First-principles data

crystal	space group	system	theory	remark	calculated Eg [eV]
CdBe3S3Se	Pmm2	-	DFT (r2SCAN)	-	3.1
C2H7ClN4O4S	P-1, No. 2	-	HISS	-	5.1
AlBGaSb3	Cc, No. 9	P1 ordering, 71% unlike pairs	hybrid DFT (HSE06)	-	1.1
MgHf3N4	Pm-3m	-	hybrid DFT (HSE06)	-	0.0
C2Cl4N3P	Cmcm, No. 63	biaxial ε∥ = -0.75%, (010) plane	HSE06+D3	-	5.0
AlMn3	P63/mmc, No. 194	-	PBEsol+DMFT	not the ground state	0.0
C2H6Zn	P21/c, No. 14	at 3 GPa	DFT (LDA)	-	4.3
Ag2CuF4	Cmce, No. 64	-	RS-DDH	-	3.4
Al5MnOs6	Cmmm, No. 65	-	SCAN+rVV10	-	0.0
GaN2Y	C2/m, No. 12	-	rev-vdW-DF2	-	1.6
RuTa3	Pm-3n, No. 223	-	HSE03	-	0.0
CrPd5Te	P4/mmm	at 16 GPa	DFT (r2SCAN)	-	0.0
Ge2SeTe	Cm	+3% biaxial strain in the (001) plane	r²SCAN0	-	1.3
ClHOSr	P63mc, No. 186	-	DD-r²SCANH	-	8.4
C8Si5Ti3	P3m1, No. 156	biaxial ε∥ = -2%, (11-20) plane	hybrid DFT (HSE06)	-	1.5
Ce2Ir3PdSi4	P-4m2, No. 115	at 7.5 GPa	HSE12	-	0.0
Ge12SiSn	R3m, No. 160	at 2 GPa	hybrid DFT (HSE06)	-	0.3
Bi2Se5Tl2	P-3m1, No. 164	-	hybrid DFT (HSE06)	-	0.0
C2FeLiO6	R-3, No. 148	-	hybrid DFT (HSE06)	not the ground state	3.4
BCdH5	C2/c, No. 15	biaxial ε∥ = -1.5%, (001) plane	hybrid DFT (HSE06)	-	3.5
Sn2SSe3	C2/m	C2/m order with 46% unlike pairs	r²SCAN0	-	3.3
Fe4NiPt	Cmmm, No. 65	biaxial ε∥ = -1.6%, (001) plane	PBEsol+DMFT	-	0.0
SrGa2AsPO7	R3	on the lattice of CaGa2AsPO7	DFT-PBEsol	-	3.7
LiPt2Ti	P4/mmm, No. 123	-	hybrid DFT (HSE06)	-	0.0
Al4MnRh2	P4/mmm, No. 123	using the MnRh2Cd4 cell parameters	DFT-PBEsol	-	0.0
NbMoCu2Al4	P-4m2	-	r²SCAN+SOC	-	0.0
KCNS	Pbcm	-	DFT (r2SCAN)	-	4.5
Be2Ge2P3Sb	C2	-	TASK	-	0.8
Y4Te3S4	C2/m	-	hybrid DFT (HSE06)	-	2.2
As4Ga3In4P3	R3m, No. 160	-	DFT-PBEsol	-	0.0
Cu14MnSn	P4/mmm, No. 123	-	hybrid DFT (HSE06)	-	0.0
AlInS2Te2Zn	C2, No. 5	-	HSE06@PBE	-	1.7